Task: estimate the finite-field PBEsol result for those unreacted O-H bonds that were held in place (1 per cell) around the step N-H* + HfCl4 → N-HfCl3* + HCl on aminated monoclinic HfO₂(001) bearing 3.8 μ-NH₂ and 3.8 μ-OH per nm² (1.1 nm² cell) (remark: not checked against measurements; each bond is taken as a local mode).
Answer: total IR intensity of their stretching modes before the reaction step (electric field normal to the surface) 1 km/mol

Task: estimate the finite-field PBEsol result for those unreacted Si-H bonds that were held in place (6 per cell) around the step Si-H* + MoO2Cl2 → Si-MoO2Cl* + HCl on Si(100)-(2×1)-H phase with all dimers doubly occupied as H–Si–Si–H (1.2 nm² cell) (remark: not checked against measurements; another conformer than in r2SCAN+rVV10; the product may have lower forms; each bond is taken as a local mode).
Answer: integrated molar absorption coefficient summed over their IR stretching bands (after the step, field normal to the surface) 33 km/mol